We ran DD-RSH-CAM on Ca on Al's site in GaAl7N8 (Cm) (an ordered alloy, on the 2a site with 4 N neighbours at a mean 1.90 Å) and found that its shortest Ca–N separation, defect charge -1 is 2.19 Å and its Δr(Ca) from the lattice site, q = -1 is 0.04 Å.